Simulation summary

PET-MAD-S 1.6 (machine-learned potential) gives tetragonal HfTiZr$_2$Ta$_4$Ge$_4$ in P4mm (-2% uniaxial strain along [100]) an elastic strain energy of -0.292 meV/atom and a σ$_{uniaxial}$ (tensile > 0) of 0.067 GPa. r²SCAN predicts that rhombohedral Zr$_2$AuAl$_3$ in R-3m has a reflectance at 589 nm of 50.85 %, a n at 589 nm of 3.389, an extinction coefficient at 589 nm of 2.884, a n at 193 nm of 1.390 and an extinction coefficient at 193 nm of 2.756. N12 predicts that orthorhombic Mg$_4$La$_2$PtAg in Amm2 has a density of states within about 0.2 eV of the Fermi energy of 0.573 states/eV per atom. GGA-PBEsol gives SrSc2ZrO6 in P4/mmm a cell volume per atom of 12.4 Å³ per atom. MACE-MPA-0 (machine-learned potential) predicts that Pb5HgSe3Te3 in P3m1 (remark: without LO-TO splitting) has a highest phonon wavenumber at q = 0 (without LO–TO splitting) of 151 1/cm. LDA predicts that monoclinic C$_6$H$_9$N$_3$S$_2$ in P2$_1$ (at 1.5 GPa) has a calculated band-gap energy of 1.78 eV. r²SCAN predicts that cubic Ir$_7$Ni in Fm-3m has a density of states within about 0.2 eV of the Fermi energy of 0.820 states/eV per atom, a spin polarization ratio near the Fermi energy of -9.95 %, a G$_H$ of 213.9 GPa, a Young's modulus E in the Hill approximation of 534.0 GPa, an elastic stiffness coefficient c$_{11}$ of 572.8 GPa and an elastic stiffness coefficient c$_{12}$ of 243.6 GPa. EAM (force field) gives tetragonal CoCu$_4$ in P4$_2$/m (remark: without LO-TO splitting) a highest phonon wavenumber at q = 0 (without LO–TO splitting) of 287 1/cm. r²SCAN gives orthorhombic SrNiAl$_2$ in Cmcm a density of states within about 0.2 eV of the Fermi energy of 0.469 states/eV per atom. r²SCAN predicts that TaZn in P4/nmm has a calculated density of 12.33 g/cm^3, a mean nearest-neighbour (NN) spacing of 2.755 Å, a lattice constant a of 3.410 Å, a unit-cell edge length c of 5.705 Å and an avg. NN distance at the Zn site (14 neighbors) of 2.986 Å. GGA-PBEsol gives 4H-Ag in P6$_3$/mmc (-1% uniaxial strain along [0001]) (remark: doubtful: the k-mesh, or the interpolation on it, may be too coarse) an elastic strain energy of 0.810 meV/atom and a σ$_{uniaxial}$ (tensile > 0) of -1.648 GPa. BLYP gives tetragonal V$_5$Ru$_4$Co in P4/mmm (remark: doubtful: it includes the strain energy of another functional's geometry) a ΔH$_f$ of -0.19 eV/atom. GGA-PBEsol predicts that monoclinic AuAg$_2$Bi$_4$ in C2/m (on the lattice of AuAg2Sn4) has a density of states within about 0.2 eV of the Fermi energy of 0.386 states/eV per atom, a G$_H$ of 14.87 GPa, a Young's modulus E in the Hill approximation of 42.91 GPa, a Poisson's ratio from the Hill-averaged bulk and shear moduli of 0.442, a longitudinal wave velocity of the polycrystalline aggregate of 3.326 km/s and a polycrystalline shear wave velocity of 1.069 km/s. HSE06 predicts that tetragonal CsNa$_2$VO$_4$ in I-42m has a calculated band-gap energy of 5.26 eV. HSE12s predicts that tetragonal Sc$_5$Pt$_4$Sn in P4/mmm has a density of states within about 0.2 eV of the Fermi energy of 0.393 states/eV per atom. PET-MAD-S 1.6 (machine-learned potential) predicts that orthorhombic TlVF$_8$ in Amm2 has a min. optical phonon freq. at Γ (imag. as negative) of 37.90 1/cm. EAM (force field) gives tetragonal CoPd$_4$Ni$_2$Fe in P4mm a bulk modulus B of 169 GPa. GGA-PBEsol predicts that trigonal MgMnTeO$_6$ in P312 (remark: not the ground state) has a conduction-band effective mass of 0.81 m_e. SOGGA predicts that anticotunnite Mg$_2$Si (at 4 GPa) has a density of states within about 0.4 eV of the Fermi energy of 0.227 states/eV per atom. MACE-MPA-0 (machine-learned potential) predicts that ZrTiSnSe6 in P3m1 (remark: doubtful: it includes the strain energy of another functional's geometry) has a ΔH$_f$ of -0.90 eV/atom. HSE06 gives Fe7Co2Al3 in C2/m (remark: doubtful: it includes the strain energy of another functional's geometry) an energy measured from that of the Immm ordering with an unlike-pair fraction of 67% of -46.39 meV/atom. GGA-PBEsol gives Hg4S3Te in Pm a calculated density of 7.751 g/cm^3, a lattice constant a of 6.983 Å, a lattice parameter b of 4.262 Å, a lattice angle β of the conventional cell of 90.17 ° and an avg. NN distance at the Hg site (4 neighbors) of 2.618 Å. GGA-PBEsol predicts that Zn4SnGeO8 in C2/m has a ΔH$_f$ of -1.61 eV/atom. r²SCAN predicts that CaZn2O3 in Immm (on the lattice of SrZn2O3) has an elastic-constant Debye temperature T$_D$ of 411.8 K. rev-vdW-DF2 predicts that rhombohedral AgCN in R3m has a conduction-band effective mass of 0.62 m_e. HSE06+D3(BJ) predicts that trigonal H$_2$Zn$_2$O$_3$ in P-3m1 has a calculated minimum direct band gap of 3.346 eV. r²SCAN gives Rb2CuCrCl6 in P-3m1 (spins 120° spiral) a total magnetic moment per atom of 0.00 μB per atom. GGA-PBEsol gives hexagonal GdZnSi in P-6m2 a bulk modulus B of 90 GPa. GGA-PBEsol predicts that Ru4Cu5Al3 in P3m1 has a density of states within about 0.4 eV of the Fermi energy of 0.664 states/eV per atom. HSE12s gives wurtzite InSb in P6$_3$mc (remark: doubtful: it includes the strain energy of another functional's geometry) an energy relative to the C2/m phase of -352.4 meV/atom. MACE-MPA-0 (machine-learned potential) predicts that WIr2 in C2/m has a bulk modulus B of 360 GPa. LDA predicts that ZrTiSe3Te in Cm (-1% biaxial strain in the (100) plane) has a density of states within about 0.2 eV of the Fermi energy of 0.253 states/eV per atom.